Relaxed structures from a DFT study of interstitial Cu at the P core of the 90° Shockley partial in InP (F-43m)

They can include metastable forms and reference structures, such as a clean host or a free molecule. Learned potentials proposed many of the starting structures, and made any amorphous part.

The defect in the dipole's cell (CuIn288P288, net moment 1 μB), relaxed in r2SCAN:
577
Lattice="20.4103 -20.5032 0.021 22.9027 20.5032 -0.0398 0 0 16.707" pbc="T T T"
P 11.417 -10.663 0.017
In 21.089 -9.828 0.004
P 21.136 -7.267 0.007
P 28.303 -7.27 0.006
In 8.95 -6.366 0.013
In 23.547 -6.412 0.006
In 30.707 -6.447 0.024
P 30.785 -3.878 0.009
P 8.849 -3.812 0.013
P 23.696 -3.847 0.005
In 3.964 -2.978 0.001
In 18.923 -2.991 0.003
In 26.107 -2.99 -0.003
P 19.346 -0.455 -0.001
In 8.181 0.405 0.035
P 22.063 2.993 0
In 17.369 3.9 0.001
In 24.469 3.892 -0.007
P 17.438 6.441 0.007
P 24.594 6.438 -0.001
P 31.887 6.374 0.028
In 19.826 7.284 -0.001
In 27.021 7.27 0.007
In 34.313 7.259 -0.014
P 12.644 9.788 -0.01
P 19.839 9.833 0.001
P 27.053 9.829 -0.005
In 15.044 10.608 0.022
In 22.233 10.698 -0.01
In 29.472 10.687 0.004
P 29.439 13.248 -0.018
P 22.182 13.253 -0.021
In 17.393 14.019 -0.016
In 24.586 14.107 -0.025
P 3.532 -0.441 0.063
In 31.89 3.8 0.092
P 15.013 13.152 0.063
In 33.193 -3.105 0.248
In 14.531 0.593 0.202
P 33.931 -0.627 0.81
In 12.045 0.595 1.469
P 35.987 -0.639 1.706
P 12.749 -3.72 1.929
In 12.67 -6.298 2.029
P 30.066 -0.501 2.026
In 40.85 0.447 2.028
In 25.242 0.525 2.044
P 11.419 3.038 2.017
In 6.752 3.895 2.032
In 9.062 7.279 2.033
P 20.837 16.641 2.047
In 23.224 17.511 2.042
P 22.842 20.057 2.039
P 17.621 -17.508 2.081
In 20.032 -16.65 2.09
P 19.911 -14.096 2.09
P 27.079 -14.062 2.068
In 15.034 -13.263 2.093
In 22.318 -13.244 2.091
P 15.037 -10.684 2.091
P 22.285 -10.687 2.09
P 29.445 -10.682 2.082
In 31.854 -9.9 2.093
In 10.214 -9.763 2.112
In 17.464 -9.826 2.095
In 24.685 -9.827 2.093
P 31.84 -7.362 2.103
P 17.515 -7.259 2.101
P 24.722 -7.271 2.093
P 10.229 -7.177 2.1
In 19.941 -6.412 2.097
In 27.125 -6.435 2.096
P 27.237 -3.87 2.095
P 5.221 -3.815 2.102
P 20.092 -3.85 2.104
In 29.659 -3.074 2.116
In 36.524 -3.148 2.072
In 22.52 -3 2.092
In 7.644 -2.914 2.139
In 15.274 -2.931 2.062
Cu 27.716 -0.504 2.091
P 15.896 -0.444 2.12
P 22.888 -0.443 2.072
In 4.781 0.43 2.129
In 18.264 0.426 2.114
P 4.388 2.976 2.069
P 18.501 2.981 2.089
P 25.693 3.029 2.075
In 35.554 3.732 2.065
In 28.174 3.808 2.085
In 13.781 3.939 2.051
In 20.888 3.858 2.094
P 35.513 6.327 2.061
P 21.001 6.413 2.09
P 28.243 6.38 2.084
P 13.837 6.472 2.085
In 30.678 7.238 2.127
In 16.242 7.259 2.097
In 23.397 7.29 2.091
P 16.243 9.803 2.113
P 23.434 9.846 2.082
P 30.704 9.82 2.092
In 18.632 10.66 2.091
In 25.845 10.702 2.081
P 18.584 13.212 2.085
P 25.81 13.262 2.068
In 20.968 14.086 2.07
In 28.227 14.129 2.073
In 34.234 -6.576 2.196
P 33.047 2.91 2.224
P 34.193 -4.047 2.343
P 7.235 -0.376 2.253
In 32.488 0.421 2.646
P 12.313 -0.421 3.857
P 39.565 -0.439 4.04
In 37.079 0.419 3.968
In 11.64 -2.886 4.089
P 26.494 -0.445 4.129
In 1.133 0.433 4.146
P 14.919 2.969 4.124
P 36.844 2.965 4.136
P 7.871 3.104 4.142
In 39.283 3.833 4.123
In 10.262 3.938 4.115
P 10.253 6.48 4.123
P 24.436 16.649 4.135
In 19.635 17.525 4.121
P 21.226 -17.519 4.176
In 23.626 -16.661 4.181
P 16.274 -14.108 4.176
P 23.506 -14.107 4.179
In 18.695 -13.251 4.177
In 25.901 -13.251 4.175
P 11.421 -10.676 4.191
P 18.675 -10.691 4.178
P 25.856 -10.698 4.179
In 28.253 -9.867 4.176
In 13.835 -9.766 4.17
In 21.089 -9.837 4.179
P 21.138 -7.277 4.18
P 28.256 -7.324 4.188
P 13.858 -7.183 4.151
In 30.663 -6.56 4.197
In 16.308 -6.368 4.185
In 23.544 -6.416 4.182
In 9.029 -6.236 4.191
P 30.68 -4.036 4.204
P 23.684 -3.856 4.181
P 37.701 -3.905 4.185
P 16.426 -3.804 4.193
P 9.063 -3.631 4.197
In 3.937 -2.99 4.18
In 18.89 -2.971 4.186
In 26.091 -3.009 4.193
P 3.536 -0.448 4.172
P 19.341 -0.437 4.243
In 14.708 0.398 4.198
In 21.758 0.443 4.203
P 22.081 2.99 4.175
P 29.377 2.996 4.21
In 17.305 3.828 4.17
In 24.49 3.879 4.18
P 17.406 6.385 4.183
P 24.613 6.433 4.172
P 31.885 6.36 4.238
In 19.798 7.249 4.178
In 34.315 7.242 4.158
In 12.65 7.286 4.172
In 27.037 7.283 4.168
P 12.639 9.825 4.177
P 19.826 9.804 4.175
P 27.08 9.851 4.162
In 15.049 10.608 4.21
In 22.219 10.679 4.172
In 29.502 10.734 4.171
P 22.172 13.236 4.158
P 29.508 13.314 4.154
In 17.39 14.043 4.177
In 24.574 14.095 4.153
In 28.968 0.479 4.276
In 31.885 3.782 4.33
P 15.026 13.145 4.255
In 33.011 -3.109 4.406
In 8.357 0.587 4.381
P 32.397 -0.671 4.971
In 10.841 0.587 5.654
P 30.262 -0.57 6.147
P 36.188 -0.502 6.14
In 40.814 0.429 6.137
P 11.428 3.036 6.178
In 13.818 3.854 6.227
P 13.833 6.41 6.241
P 35.555 6.398 6.248
In 9.064 7.276 6.224
P 25.802 13.242 6.238
In 20.968 14.094 6.242
In 28.216 14.105 6.236
P 20.832 16.653 6.214
In 23.22 17.523 6.219
P 22.847 20.072 6.187
P 17.597 -17.52 6.254
In 20.016 -16.664 6.262
P 19.901 -14.106 6.268
P 27.08 -14.067 6.276
In 22.31 -13.253 6.268
In 15.069 -13.226 6.264
P 15.05 -10.659 6.254
P 22.278 -10.693 6.27
P 29.449 -10.681 6.266
In 31.852 -9.875 6.289
In 10.217 -9.765 6.279
In 17.477 -9.818 6.264
In 24.678 -9.829 6.264
P 17.526 -7.259 6.258
P 24.712 -7.273 6.273
P 31.845 -7.336 6.3
P 10.23 -7.179 6.276
In 19.949 -6.411 6.266
In 27.114 -6.434 6.276
In 12.669 -6.301 6.263
P 20.098 -3.854 6.261
P 27.213 -3.879 6.289
P 5.201 -3.846 6.258
P 12.738 -3.717 6.27
In 36.511 -3.053 6.266
In 22.52 -2.987 6.27
In 29.598 -3.034 6.257
In 7.611 -2.922 6.262
In 15.243 -2.916 6.305
P 6.99 -0.435 6.314
P 22.952 -0.445 6.259
In 4.622 0.424 6.294
In 18.107 0.429 6.321
In 25.348 0.478 6.281
P 4.379 2.982 6.255
P 18.48 2.973 6.262
P 25.699 3.013 6.26
In 20.884 3.84 6.262
In 35.63 3.835 6.271
In 6.753 3.886 6.258
In 28.142 3.878 6.286
P 20.998 6.399 6.263
P 28.231 6.432 6.27
In 16.227 7.24 6.273
In 23.399 7.271 6.263
In 30.669 7.27 6.305
P 16.242 9.788 6.295
P 23.432 9.829 6.256
P 30.701 9.842 6.267
In 18.632 10.646 6.264
In 25.844 10.683 6.25
P 18.591 13.197 6.256
In 34.237 -6.528 6.358
P 15.65 -0.379 6.422
P 33.217 2.92 6.424
P 34.194 -3.991 6.454
In 33.875 0.428 6.726
P 10.572 -0.437 8.03
In 28.996 0.42 8.213
In 37.382 0.407 8.179
In 25.892 -13.203 8.348
In 13.84 -9.804 8.35
In 28.275 -9.819 8.35
P 13.891 -7.233 8.327
P 37.7 -3.935 8.34
P 16.479 -3.846 8.349
In 11.268 -2.904 8.261
P 19.363 -0.458 8.349
P 39.763 -0.455 8.282
P 26.521 -0.434 8.339
In 1.109 0.426 8.348
In 21.767 0.435 8.338
P 36.879 2.937 8.339
P 7.93 2.98 8.323
P 29.363 2.97 8.349
P 14.999 3.102 8.339
In 10.289 3.892 8.277
In 39.291 3.853 8.318
P 10.252 6.439 8.304
In 12.653 7.245 8.328
In 34.301 7.246 8.339
P 12.647 9.787 8.339
P 27.051 9.834 8.348
In 22.235 10.694 8.345
P 29.439 13.248 8.335
P 22.183 13.25 8.332
In 17.392 14.021 8.342
In 24.586 14.105 8.327
P 24.455 16.661 8.306
In 19.643 17.491 8.314
P 21.215 -17.523 8.352
In 23.613 -16.66 8.359
P 16.278 -14.092 8.357
P 23.509 -14.1 8.357
In 18.699 -13.241 8.358
P 11.414 -10.672 8.371
P 18.671 -10.68 8.358
P 25.872 -10.654 8.354
In 21.086 -9.83 8.358
P 21.129 -7.27 8.361
P 28.302 -7.264 8.362
In 8.95 -6.366 8.367
In 16.33 -6.4 8.352
In 23.537 -6.409 8.361
In 30.702 -6.427 8.376
P 30.775 -3.867 8.366
P 8.85 -3.812 8.366
P 23.673 -3.85 8.364
In 3.963 -2.978 8.354
In 18.923 -2.992 8.357
In 26.073 -2.965 8.359
P 3.533 -0.441 8.415
In 8.182 0.405 8.387
P 22.073 2.983 8.351
In 17.374 3.896 8.356
In 24.49 3.859 8.358
P 31.879 6.347 8.385
P 17.441 6.438 8.361
P 24.6 6.415 8.353
In 19.83 7.279 8.354
In 27.017 7.275 8.362
P 19.841 9.829 8.354
In 15.041 10.62 8.382
In 29.472 10.687 8.358
P 15.008 13.167 8.429
In 31.846 3.76 8.454
In 33.179 -3.087 8.605
In 14.54 0.59 8.556
P 33.926 -0.614 9.196
In 12.049 0.594 9.82
P 35.99 -0.632 10.073
P 12.751 -3.72 10.282
P 17.625 -17.507 10.435
In 20.035 -16.648 10.443
P 19.912 -14.095 10.444
P 27.08 -14.063 10.421
In 15.026 -13.269 10.447
In 22.319 -13.243 10.444
P 15.032 -10.69 10.444
P 22.284 -10.686 10.443
P 29.447 -10.683 10.432
In 31.858 -9.904 10.441
In 17.46 -9.829 10.448
In 24.684 -9.824 10.445
P 31.844 -7.367 10.442
P 24.719 -7.268 10.445
In 27.118 -6.419 10.444
In 12.671 -6.299 10.382
P 27.222 -3.86 10.439
In 36.513 -3.141 10.435
In 22.505 -2.977 10.45
In 29.62 -3.028 10.446
In 15.276 -2.931 10.416
P 30.004 -0.484 10.366
In 25.314 0.449 10.416
In 40.865 0.449 10.388
P 4.389 2.975 10.421
P 11.421 3.037 10.368
P 18.508 2.975 10.442
P 25.698 2.992 10.443
In 35.539 3.719 10.42
In 20.899 3.847 10.446
In 28.153 3.839 10.445
In 6.752 3.894 10.384
In 13.783 3.938 10.403
P 35.503 6.316 10.415
P 21.006 6.404 10.443
P 28.236 6.405 10.447
P 13.838 6.472 10.437
In 9.062 7.278 10.384
In 16.243 7.257 10.448
In 23.405 7.276 10.443
P 23.436 9.836 10.435
P 30.705 9.82 10.445
In 18.634 10.658 10.444
In 25.844 10.703 10.435
P 18.588 13.209 10.439
P 25.81 13.262 10.421
In 20.971 14.084 10.423
In 28.227 14.129 10.425
P 20.843 16.638 10.402
In 23.229 17.509 10.396
P 22.853 20.055 10.396
In 10.214 -9.763 10.464
P 17.511 -7.263 10.455
P 10.23 -7.177 10.453
In 19.936 -6.412 10.451
P 20.084 -3.852 10.461
P 5.222 -3.815 10.454
In 7.645 -2.914 10.492
P 15.907 -0.445 10.475
P 22.892 -0.434 10.45
In 4.782 0.43 10.481
In 18.281 0.418 10.469
In 30.675 7.238 10.476
P 16.245 9.801 10.464
In 34.226 -6.546 10.56
P 7.235 -0.377 10.605
P 33.027 2.877 10.587
P 34.167 -4.008 10.725
In 32.33 0.406 10.936
P 12.315 -0.421 12.209
In 37.094 0.425 12.31
In 11.641 -2.886 12.441
P 39.573 -0.439 12.395
In 28.821 0.434 12.403
P 21.227 -17.52 12.53
In 23.627 -16.662 12.535
P 16.274 -14.106 12.528
P 23.505 -14.108 12.532
In 25.9 -13.254 12.527
In 18.696 -13.25 12.53
P 11.418 -10.68 12.544
P 18.675 -10.689 12.53
P 25.852 -10.702 12.53
In 28.25 -9.877 12.525
In 13.832 -9.769 12.523
In 21.089 -9.835 12.531
P 21.137 -7.276 12.532
P 28.247 -7.335 12.531
P 13.857 -7.185 12.504
In 30.661 -6.601 12.536
In 16.307 -6.369 12.539
In 23.542 -6.408 12.53
In 9.029 -6.236 12.544
P 30.641 -4.078 12.512
P 23.683 -3.85 12.532
P 37.706 -3.907 12.535
P 16.424 -3.806 12.549
In 3.94 -2.99 12.534
In 18.889 -2.971 12.543
In 26.086 -2.986 12.524
P 3.541 -0.448 12.526
P 26.435 -0.435 12.539
In 1.139 0.433 12.502
In 14.71 0.397 12.548
P 14.919 2.969 12.476
P 22.082 2.985 12.537
P 29.352 2.952 12.55
P 36.849 2.968 12.486
P 7.872 3.103 12.495
In 17.308 3.824 12.519
In 39.288 3.837 12.474
In 10.262 3.937 12.467
In 24.497 3.861 12.528
P 17.407 6.382 12.533
P 24.613 6.422 12.531
P 10.254 6.479 12.475
In 19.8 7.246 12.527
In 34.308 7.236 12.51
In 12.651 7.284 12.524
In 27.03 7.293 12.527
P 12.64 9.823 12.528
P 19.828 9.801 12.527
P 27.077 9.859 12.52
In 22.221 10.677 12.521
In 29.501 10.736 12.523
P 22.175 13.233 12.51
P 29.508 13.316 12.507
In 17.394 14.041 12.529
In 24.576 14.094 12.507
P 24.44 16.648 12.489
In 19.64 17.525 12.473
P 9.064 -3.631 12.55
P 19.344 -0.439 12.611
In 21.766 0.436 12.568
P 31.877 6.35 12.588
In 15.049 10.607 12.559
P 15.028 13.146 12.602
In 8.358 0.586 12.734
In 31.851 3.769 12.67
In 32.935 -3.141 12.804
P 32.277 -0.646 13.42
In 10.842 0.586 14.007
P 30.212 -0.658 14.268
P 36.146 -0.504 14.455
In 40.818 0.431 14.491
P 11.427 3.035 14.531
P 22.849 20.072 14.541
P 17.599 -17.519 14.606
In 20.017 -16.663 14.615
P 19.9 -14.106 14.621
P 27.08 -14.068 14.629
In 22.309 -13.254 14.621
In 15.072 -13.223 14.617
P 15.051 -10.657 14.607
P 22.275 -10.695 14.622
P 29.448 -10.684 14.617
In 31.854 -9.884 14.643
In 10.217 -9.764 14.63
In 17.478 -9.817 14.617
In 24.675 -9.836 14.616
P 17.528 -7.257 14.612
P 24.706 -7.28 14.621
P 31.845 -7.344 14.65
P 10.229 -7.179 14.629
In 27.11 -6.46 14.623
In 19.952 -6.409 14.619
In 12.669 -6.301 14.616
P 20.103 -3.852 14.617
P 27.195 -3.903 14.617
P 5.202 -3.845 14.613
P 12.736 -3.718 14.624
In 29.594 -3.146 14.592
In 36.51 -3.053 14.606
In 22.526 -2.985 14.623
In 7.613 -2.921 14.616
P 22.959 -0.443 14.647
In 4.624 0.424 14.649
P 4.379 2.981 14.61
P 18.476 2.974 14.617
P 25.694 3.017 14.636
In 20.877 3.845 14.612
In 35.641 3.842 14.616
In 6.753 3.885 14.611
In 13.817 3.854 14.579
In 28.138 3.868 14.607
P 13.832 6.41 14.595
P 20.995 6.403 14.617
P 28.232 6.424 14.621
P 35.556 6.404 14.599
In 16.228 7.236 14.622
In 9.064 7.273 14.577
In 23.395 7.277 14.609
P 16.243 9.783 14.641
P 23.431 9.834 14.609
P 30.7 9.845 14.618
In 18.633 10.644 14.614
In 25.843 10.687 14.608
P 18.594 13.195 14.607
P 25.802 13.245 14.595
In 20.971 14.093 14.594
In 28.217 14.106 14.59
P 20.837 16.652 14.565
In 23.224 17.523 14.572
In 34.239 -6.541 14.704
In 15.24 -2.915 14.659
P 6.991 -0.434 14.668
In 18.096 0.431 14.673
In 25.355 0.484 14.65
In 30.666 7.273 14.65
P 34.196 -3.998 14.802
P 15.642 -0.378 14.777
P 33.221 2.936 14.761
In 33.862 0.456 15.109
P 10.57 -0.437 16.384
In 37.359 0.401 16.505
In 29.275 0.453 16.483
In 11.267 -2.904 16.615
P 39.746 -0.456 16.623
In 10.289 3.892 16.631
P 21.215 -17.523 16.706
In 23.612 -16.66 16.713
P 16.279 -14.092 16.709
P 23.508 -14.101 16.71
In 18.7 -13.24 16.711
In 25.892 -13.205 16.702
P 18.674 -10.679 16.711
P 25.871 -10.656 16.706
In 13.844 -9.798 16.703
In 28.276 -9.826 16.703
P 13.893 -7.229 16.681
In 16.333 -6.398 16.705
P 37.702 -3.936 16.679
P 16.48 -3.844 16.703
P 26.719 -0.451 16.672
In 1.108 0.426 16.703
In 21.738 0.449 16.684
P 36.878 2.935 16.685
P 7.929 2.98 16.677
P 29.411 2.992 16.67
P 14.996 3.103 16.693
In 39.292 3.851 16.668
P 10.251 6.439 16.658
In 12.652 7.245 16.683
P 24.455 16.662 16.662
In 19.644 17.492 16.661
